| Compound | Space group | Theory | Remark | Result | lab value |
|---|---|---|---|---|---|
| CsLiMgH4 | R3m, rhombohedral | r²SCAN | - | D_calc 2.66 g/cc; energy above the lowest-energy combination of other phases 27 meV atom⁻¹; cohesive energy 2.25 eV/atom | - |
| Na2In3Bi3 | P3m1, trigonal | PBEsol | - | rigidity modulus 11 GPa; Young's modulus 28 GPa | - |
| Cu3PdO4 | Pmmm, orthorhombic | r2SCAN+U | - | D_calc 6.65 g/cc; energy above the lowest-energy combination of other phases 28 meV atom⁻¹; electronic density of states at the Fermi level N(EF) 0.19 per eV per atom | - |
| Li3MgNiZn3P4 | P-43m, cubic | r²SCAN | - | atomic volume 15 Å³ per atom | - |
| ScIn3O6 | R-3 | r²SCAN | - | magnetic moment per atom 0.0 μ_B/atom | - |
| La2PNSe4 | P21, monoclinic | r2SCAN+rVV10 | - | atomic volume 24 Å³ per atom | - |
| TiCr2In | I4/mmm, tetragonal | r²SCAN | - | magnetic moment per atom 0.0 μ_B/atom | - |
| rutile-type CaCl2 | - | HSE06 | - | calculated smallest direct gap 6.90 eV | CaCl2 (Pnnm): band gap 10.5 eV (single crystal, XPS and quantum yield) |
| Mn2O3 | Fdd2, orthorhombic | r2SCAN+U | - | formation energy per atom -1.9 eV/atom | Mn2O3 (cubic, Ia-3): formation enthalpy -958 kJ/mol (298 K) |
| SrCa(CO3)2 | R-3 | HSE06 | - | calculated VBM–CBM gap 7.0 eV | - |
| BaY2MnHPO2F2 | R3m, rhombohedral | r²SCAN | - | magnetic moment per atom 0.0 μ_B/atom | - |
| GdBi3O6 | Ia-3 | r2SCAN+rVV10 | the magnetic order is undecided | magnetic moment per atom 0.7 μ_B/atom | - |